With GGA-PBE, we obtain for ordered Si<sub>0.5</sub>Sn<sub>0.5</sub> (space group P3m1) a density of states within about 0.2 eV of the Fermi level of 0.171 states/eV per atom.
With DFT-LDA, we obtain for CoMn<sub>3</sub>Te<sub>4</sub> (space group P-3m1) (remark: not the ground state) a density of states within about 0.2 eV of the Fermi level of 1.098 states/eV per atom, a spin polarisation near the Fermi level of -33.18 % and a largest spin moment on one atom of 3.502 μB.
With TPSS, we obtain for MoVS4 (space group P-6m2) a density of states within about 0.2 eV of the Fermi level of 0.237 states/eV per atom, a spin polarisation near the Fermi level of -44.22 % and a largest spin moment on one atom of 0.798 μB.
Calculations on Au3Cd2 (space group P-3m1) with GGA-PBEsol yield a density of states within about 0.2 eV of the Fermi level of 0.307 states/eV per atom.